DFT results

## HoCo2Ge2 (I4/mmm)
r²SCAN results
calculated density: 9.13 g/cm3
energy relative to competing phases: -65 meV atom⁻¹
N(E_F): 0.48 per eV per atom

## ZnBeO2 (I-42d)
r²SCAN results
calculated density: 4.93 g/cm3
energy relative to competing phases: 43 meV atom⁻¹
cohesive energy (E_coh): 5.00 eV/atom

## ZnIn2GeAs4 (I-42m)
r2SCAN+rVV10 results
calculated density: 5.51 g/cm3
energy relative to competing phases: 26 meV atom⁻¹
cohesive energy (E_coh): 3.17 eV/atom

## HfS3 (P2_1/m)
r2SCAN+rVV10 results
calculated density: 5.58 g/cm3
energy relative to competing phases: -39 meV atom⁻¹
cohesive energy (E_coh): 5.37 eV/atom
observed: density 5.7 g/cm³

## SrCu2GeSe4 (Ama2)
r²SCAN results
calculated density: 5.24 g/cm3
energy relative to competing phases: 12 meV atom⁻¹
cohesive energy (E_coh): 3.76 eV/atom
observed: density 5.279 g/cm³ (orthorhombic, single crystal, from X-ray cell)

## NaSi2N3 (Cmc2_1)
r2SCAN+rVV10 results
calculated density: 3.20 g/cm3
energy relative to competing phases: -137 meV atom⁻¹
cohesive energy (E_coh): 5.47 eV/atom

## MoPd3 (Pmmn)
r²SCAN results
calculated density: 11.63 g/cm3
energy relative to competing phases: 40 meV atom⁻¹
cohesive energy (E_coh): 4.53 eV/atom
N(E_F): 0.68 per eV per atom

## beta-GaS (P6_3/mmc)
r2SCAN+rVV10 results
calculated density: 3.93 g/cm3
energy relative to competing phases: -91 meV atom⁻¹
cohesive energy (E_coh): 3.83 eV/atom
observed: density 3.75 g/cm³ (hexagonal)

## L10 MnGa (P4/mmm)
vdW-DF-cx results
calculated density: 8.01 g/cm3
energy relative to competing phases: 13 meV atom⁻¹
N(E_F): 0.45 per eV per atom

## Ni5O6 (C2/m)
r²SCAN results
calculated density: 6.21 g/cm3
energy relative to competing phases: 44 meV atom⁻¹
cohesive energy (E_coh): 4.77 eV/atom

## Pt2S3 (R-3m)
r2SCAN+rVV10 results
calculated density: 8.97 g/cm3
energy relative to competing phases: 79 meV atom⁻¹
cohesive energy (E_coh): 4.66 eV/atom
N(E_F): 0.21 per eV per atom

## YAgIn2 (P4/mmm)
r²SCAN results
calculated density: 7.65 g/cm3
energy relative to competing phases: 49 meV atom⁻¹
cohesive energy (E_coh): 3.37 eV/atom
N(E_F): 0.58 per eV per atom

## Hg2CdSe3 (Cc)
r2SCAN+rVV10 results
calculated density: 7.21 g/cm3
energy relative to competing phases: 20 meV atom⁻¹
cohesive energy (E_coh): 2.21 eV/atom

## Cs3KHg2F9 (P-3m1)
r2SCAN+rVV10 results
calculated density: 5.73 g/cm3
energy relative to competing phases: 7 meV atom⁻¹
cohesive energy (E_coh): 3.21 eV/atom
N(E_F): 0.19 per eV per atom

## lacunar spinel AlMo4S8 (F-43m)
r²SCAN results
calculated density: 4.73 g/cm3
energy relative to competing phases: -26 meV atom⁻¹
cohesive energy (E_coh): 4.83 eV/atom

## As6O6S2 (P-1)
r²SCAN results
calculated density: 3.38 g/cm3
energy relative to competing phases: 151 meV atom⁻¹
cohesive energy (E_coh): 3.67 eV/atom